| formula | symmetry | case | theory | remark | result |
|---|---|---|---|---|---|
| amorphous gallium zinc oxide with an atomic Ga:Zn ratio of 2:1 | - | Zn atom (bonded to 4 O; 3.84 Å from the defect) at interstitial H (charge -1; as H on metal; nearest metals Ga at 1.5 Å, Ga at 2.6 Å, Ga at 2.8 Å, Ga at 3.1 Å and Zn at 3.1 Å) | HSE06 on r2SCAN geometries | such values missed their lab check; a learned potential made the glass; usually not the lowest form at this charge; includes a lasting rearrangement of the glass | ⁶⁷Zn C_Q 22.3 MHz |
| thermal ALD cycle MoBr4 / purge / Zn(C2H5)2 / purge for Mo on Mo(110) | - | doses: 10 Pa for 2 s then 100 Pa for 10 s, with 5 s purges | a mean-field microkinetic model on RPBE//rev-vdW-DF2 (worse than guessing on published processes) | this model missed its lab check; no growth of Mo, with solid C favoured; that may be false, as this functional puts deposition too far uphill; not yet steady | net Mo atom uptake per ALD cycle at 300 °C 0.032 atoms/nm² |
| low-cristobalite SiO2(101) (single-silanol coverage: 4.9 nm⁻²) | - | band of the O-H stretch of OH bonded to Sn (one mode per cell) at the reacting site after the step Sn-O-H* + HfCl4 → Sn-O-HfCl3* + HCl (earlier: SnCl4 binds at O-H and loses Cl as HCl, then H2O replaces the grafted group's Cl with OH, releasing HCl (three times)), 1.6 nm² cell | rev-vdW-DF2 | such values missed their lab check in r2SCAN+rVV10; the product may have lower forms | harmonic frequency 3660 cm^-1 |
| hydroxylated monoclinic ZrO2 (001) surface with 7.5 bridging OH/nm², after uptake of 7.5 HF/nm² | - | 1.07 nm² cell | r2SCAN+rVV10 | a rebuilt layer, which a real surface needn't reach | number of severed backbonds in the slab cell 4 |
| Ti-substituted Pca2₁ Hf0.5Zr0.5O2, 12.5% of cation sites | - | (111) film at 0% biaxial strain, one quasi-random Hf14Zr14Ti4O64 cell, uniform polarization reversal through the tetragonal structure | PBEsol | the same calculation in r2SCAN+rVV10 missed its lab check; the tetragonal structure is distorted; real films switch at far lower fields | ideal coercive field from the steepest point of the switching energy profile, forward 8.7 MV/cm; Ec (intrinsic, max. path slope, backward) 12.5 MV/cm |
| thermal ALD of MoSi2 by sequential Mo(C6H6)2 and then SiH2I2 exposures on Mo/Si-terminated tetragonal-phase MoSi2(110) | - | doses: 10 Pa for 2 s then 100 Pa for 10 s, with 5 s purges | a mean-field microkinetic model on rev-vdW-DF2 (worse than guessing on published processes) | this model missed its lab check; the model has no sink for the precursor's carbon, so any that stays limits growth; no growth of MoSi2, with solid SiC favoured; that may be false, as this functional puts deposition too far uphill | net Mo atom uptake per ALD cycle at 200 °C 0.00 atoms/nm²; net Si atom uptake per ALD cycle at 200 °C 0.00 atoms/nm² |
| amorphous In-Ga-Zn-O (In:Ga:Zn = 2:1:3) | - | O atom (bonded to 2 Ga and 1 Zn; 2.57 Å from the defect) at an O vacancy (charge +2; the missing O was bonded to 1 Ga and 3 Zn; nearest metals Zn at 2.2 Å, Ga at 2.2 Å, Zn at 2.2 Å, Zn at 2.6 Å and Ga at 3.2 Å) | LAK on r2SCAN geometries | such values missed their lab check; a learned potential made the glass; includes a lasting rearrangement of the glass | C_Q (e²qQ/h) of ¹⁷O 4.99 MHz |
| Si2N2O in non-crystalline form | - | reaction Si-N + CH3OH → Si-OCH3 + H-N of one molecule with one Si-N bond, at one 1.73 Å bond picked for a low transition state, with the attacked Si bonded to 1 O and 3 N, and the leaving N to 3 Si at angles of 93° and 156° to the bond | PBE0-D3(BJ) on r2SCAN+rVV10 geometries | a learned potential made the glass; the attacked bond doesn't fully break; a higher saddle may lie on the way | computed Γ-point band gap of the cell at the transition state 5.07 eV |
| zinc-blende GaSb | F-43m | Ga on Sb's site, net spin 1 μB at charge -1 and 0 μB at charge -2 | HSE06 | depends on the cell's size; from an extrapolated curve; such values missed their lab check | ΔE_rel at q = -1, initial geometry q = -2 0.05 eV; Huang–Rhys S of the final charge state -1 after a vertical transition at the geometry of charge state -2 4.2 |
| clean rhenium (0001) surface | - | reaction H2O → OH* + H* (dissociative adsorption), 1.05 nm² cell | transition-state theory on r2SCAN+rVV10 | this method missed its lab check on barriers | log10 of the surface reaction rate constant in s⁻¹, starting from the adsorbed state, at 300 °C 7.1; log10 of the surface reaction rate constant in s⁻¹, starting from the adsorbed state, at 400 °C 7.8 |
| protonolysis reaction SiI(OCH3)3(g) + HI(g) → SiI2(OCH3)2(g) + CH3OH(g) | - | - | PW6B95-D3(BJ)//ωB97X-D3(BJ) | the same calculation in ωB97M-V missed its lab check on activation energies | ΔH‡ (298 K, singlet path, vs. separated reactants) 74.2 kJ/mol |
| the reaction AlH(CH3)2* → Al(CH3)2* + H* on Al/Cu-terminated η2-CuAl(001) (axes b < c < a) | - | - | harmonic transition-state theory on optB88-vdW//rev-vdW-DF2 | the same calculation in rev-vdW-DF2 missed its lab check on barriers | decadic logarithm of the forward rate coefficient in s⁻¹ at 200 °C 5.9; decadic logarithm of the forward rate coefficient in s⁻¹ at 300 °C 7.2; decadic logarithm of the forward rate coefficient in s⁻¹ at 400 °C 8.2; log10(k_rev/s⁻¹) at 300 °C, per site at unit coverages 8.5; log10 of the reactive sticking coefficient at 300 °C 0.0 |